DFT results

monoclinic ZrO2, Cl-Ga pair (Cl_{O}–Ga_{Zr}), charge +1, spin 1/2, on the O site with 3 Zr at a mean 2.09 Å, about C1 symmetry, nucleus: Zr with 7 O at 2.06 to 2.37 Å, 2.11 Å from the atom with the most spin by PBEsol on HSE06 geometries (remark: this charge is never the stable one; the isotropic part is numerically unsure by about 3 MHz; the isotropic part lacks core polarization) → ⁹¹Zr isotropic hyperfine coupling constant 7.63 MHz
ordered Hf0.5Zr0.5O2 (Pc, monoclinic), S dopant on an O site (S_{O}), polar orthorhombic phase, Hf and Zr in alternate (001) planes, charge -1, spin 1/2, on the O site with 1 Hf and 2 Zr at a mean 2.11 Å, about C1 symmetry, nucleus: Zr with 7 O at 2.09 to 2.22 Å, 3.19 Å from the atom with the most spin by HSE06 hybrid DFT (remark: hardly checked against measurements for such a metal; much of the isotropic part may be the PAW potential's error; the isotropic part is numerically unsure by about 3 MHz; the orbital term is left out, and may be large; the isotropic part lacks core polarization) → ⁹¹Zr isotropic hyperfine coupling constant 34.3 MHz